Hf₆CNO (P312); r2SCAN meta-GGA; V/N 16 A^3/atom